First-principles data

LaPtPdAl2 [P4/nmm, #129], neutral Al vacancy (V_Al) (5-fold site), 30-atom cell, chemical potentials of the pure elements / HSE06 (remark: doubtful: it includes the strain energy of another functional's geometry) / defect formation enthalpy ΔHf: 1.9 eV
Ta4MoSi3C8 [P3m1], neutral Si vacancy (site 2 of 3), 48-atom cell, from the pure elements / r²SCAN / defect formation enthalpy ΔHf: 3.1 eV
ScPd5Sb [P4/mmm, #123], neutral Sc on the Sb site (Sc_Sb), 28-atom cell, chemical potentials of the pure elements / r²SCAN / defect formation enthalpy ΔHf: -0.1 eV
BaCaCu2Si2 [P-3m1], neutral Ca interstitial, 24-atom cell, from the pure elements / optB86b-vdW (remark: doubtful: it includes the strain energy of another functional's geometry) / defect formation enthalpy ΔHf: 2.4 eV
SrMg9Y2 [R-3m], neutral Mg-on-Y antisite, 48-atom cell, from the pure elements / AM05 (remark: doubtful: it includes the strain energy of another functional's geometry) / defect formation enthalpy ΔHf: 0.4 eV
Ba2In4GeSn3 [P-4m2, #115], neutral Ge on the In site (Ge_In) (site 1 of 3), 30-atom cell, chemical potentials of the pure elements / PBEsol / defect formation enthalpy ΔHf: 0.3 eV
Mg2ZnN2 [C2/m, #12], neutral Mg on the Zn site (Mg_Zn), 40-atom cell, chemical potentials of the pure elements / optB86b-vdW (remark: doubtful: it includes the strain energy of another functional's geometry) / defect formation enthalpy ΔHf: -1.0 eV
Ge5Si2 [Cm, #8], neutral Si vacancy (V_Si) (site 1 of 4), 42-site supercell, μ_Ge at the Ge-rich limit / r²SCAN (remark: doubtful) / defect formation enthalpy ΔHf: 3.2 eV
Mg2Pt3Si [R-3m], neutral Mg-on-Si antisite, 24-atom cell, from the pure elements / HSE06 (remark: doubtful: it includes the strain energy of another functional's geometry) / defect formation enthalpy ΔHf: 0.7 eV
K2SrSnCl6 [R3, #146], neutral Li at an interstitial site (Li_i), 30-atom cell, chemical potentials of the pure elements / LDA (remark: doubtful: it includes the strain energy of another functional's geometry) / defect formation enthalpy ΔHf: -0.2 eV
AgGaSe2 [P-4m2], neutral Ar interstitial, 32-atom cell, from the pure elements / LDA (remark: doubtful: it includes the strain energy of another functional's geometry) / defect formation enthalpy ΔHf: 1.9 eV
Sc7CoCl12 [R-3, #148], neutral interstitial Cl (Cl_i), 40-atom cell, chemical potentials of the pure elements / PBEsol (remark: doubtful) / defect formation enthalpy ΔHf: -1.1 eV
SnGe8Si3 [Cm, #8], neutral Ge on the Si site (Ge_Si) (next to 3 Ge and 1 Si), 24-atom cell, chemical potentials of the pure elements / PET-OMat-S (machine-learned potential) / defect formation enthalpy ΔHf: 0.0 eV
Nb4InC2O [P-6m2, #187], neutral In vacancy (V_In), 32-atom cell, chemical potentials of the pure elements / TM (remark: doubtful: it includes the strain energy of another functional's geometry) / defect formation enthalpy ΔHf: 2.3 eV
Zn6S3Se2Te [P3m1, #156], neutral Se vacancy (V_Se) (site 2 of 2), 36-atom cell, chemical potentials of the pure elements / PBEsol / defect formation enthalpy ΔHf: 3.5 eV
BaIn4Ga3 [P4/mmm, #123], neutral Ga vacancy (V_Ga) (8-fold site), 32-atom cell, chemical potentials of the pure elements / r²SCAN / defect formation enthalpy ΔHf: 0.1 eV
NbMo3C2N2 [P-6m2], neutral C-on-N antisite, 32-atom cell, from the pure elements / mBEEF (remark: doubtful: it includes the strain energy of another functional's geometry) / defect formation enthalpy ΔHf: 1.4 eV
In4Ga2AlAs7 [Cm, #8], neutral Ga vacancy (V_Ga) (site 1 of 2), 42-atom cell, chemical potentials of the pure elements / LDA (remark: doubtful: it includes the strain energy of another functional's geometry) / defect formation enthalpy ΔHf: 3.1 eV
ScAsO3 [R3m, #160], neutral Ne at an interstitial site (Ne_i), 35-atom cell, chemical potentials of the pure elements / PBEsol / defect formation enthalpy ΔHf: 0.9 eV
In3AsSb2 [Cm], neutral Sb interstitial, 24-atom cell, from the pure elements / HSE06 (remark: doubtful: it includes the strain energy of another functional's geometry) / defect formation enthalpy ΔHf: 2.0 eV
Ga9NAs8 [P31m, #157], neutral interstitial As (As_i), 36-atom cell, chemical potentials of the pure elements / r2SCAN+D3(BJ) (remark: doubtful: it includes the strain energy of another functional's geometry) / defect formation enthalpy ΔHf: 2.0 eV
Ti5TaIn4 [P4/mmm], neutral Ta vacancy, 40-atom cell, from the pure elements / PBEsol / defect formation enthalpy ΔHf: 2.2 eV
InGaPSb [Cm, #8], neutral In vacancy (V_In) (next to 1 P and 3 Sb), 36-atom cell, chemical potentials of the pure elements / HSE06 (remark: doubtful: it includes the strain energy of another functional's geometry) / defect formation enthalpy ΔHf: 2.6 eV
La2Ir3AgGa4 [P-4m2, #115], neutral Ga vacancy (V_Ga) (site 3 of 3), 30-atom cell, chemical potentials of the pure elements / PBEsol / defect formation enthalpy ΔHf: 1.8 eV
RbVP2S7 [C2, #5], neutral interstitial vanadium, 33-atom cell, chemical potentials of the pure elements / PBEsol (remark: doubtful: a label or description may not fit the structure that was computed) / defect formation enthalpy ΔHf: -0.7 eV
Ca2AgO6At [R3, #146], neutral Ag vacancy (V_Ag), 40-atom cell, chemical potentials of the pure elements / r2SCAN+rVV10 / defect formation enthalpy ΔHf: 1.7 eV
SrMg3Ag2 [P6/mmm], neutral N interstitial, 36-atom cell, from the pure elements / r²SCAN / defect formation enthalpy ΔHf: -0.9 eV
Pb5SnSSe5 [P1], neutral S-on-Se antisite (site 3 of 5), 36-atom cell, from the pure elements / PBEsol / defect formation enthalpy ΔHf: 0.0 eV
SrLa5In6 [Immm, #71], neutral Sr on the La site (Sr_La) (site 2 of 3), 24-atom cell, chemical potentials of the pure elements / r2SCAN+SOC (remark: doubtful: it includes the strain energy of another functional's geometry) / defect formation enthalpy ΔHf: 0.3 eV
CrCdO6I [P312, #149], neutral O vacancy (V_O), 27-atom cell, chemical potentials of the pure elements / r²SCAN (remark: not the ground state) / defect formation enthalpy ΔHf: 2.5 eV
YSc4AlN6 [Pm, #6], neutral Y on the Sc site (Y_Sc) (site 1 of 4), 24-atom cell, chemical potentials of the pure elements / HSE06 (remark: doubtful: it includes the strain energy of another functional's geometry) / defect formation enthalpy ΔHf: 1.3 eV
ZrPt6Ag [P4/mmm, #123], neutral Pt on the Ag site (Pt_Ag), 32-atom cell, chemical potentials of the pure elements / PET-MAD-S 1.6 (machine-learned potential) / defect formation enthalpy ΔHf: 0.2 eV